Simulation summary

trigonal HfTiCN (space group P3m1, #156) | PBE (remark: without LO-TO splitting) | ω$_{max}$(Γ) 705 cm^-1
monoclinic La$_4$O$_3$S$_3$ (space group P2/m, #10) | MACE-MPA-0 (machine-learned potential) (remark: without LO-TO splitting) | ω$_{max}$(Γ) 377 cm^-1
rhombohedral Nb$_7$Pt$_6$ (space group R$\bar{3}$m, #166) | SevenNet-0 (machine-learned potential) (remark: without LO-TO splitting) | ω$_{max}$(Γ) 250 cm^-1
Pb2HfTiO6 (space group R3m) | PBE (remark: without LO-TO splitting) | ω$_{max}$(Γ) 778 cm^-1
WMoTe$_4$, 2D sheet | Stillinger-Weber (force field) (remark: without LO-TO splitting) | ω$_{max}$(Γ) 315 cm^-1
GaAlN2 (space group C2/m) | PBEsol (remark: without LO-TO splitting) | ω$_{max}$(Γ) 720 cm^-1
trigonal HfSSe (space group P3m1, #156) | LDA (remark: without LO-TO splitting) | ω$_{max}$(Γ) 306 cm^-1
hexagonal BaGeSi$_3$O$_9$ (space group P$\bar{6}$c2, #188) | MACE-MPA-0 (machine-learned potential) (remark: without LO-TO splitting) | ω$_{max}$(Γ) 1063 cm^-1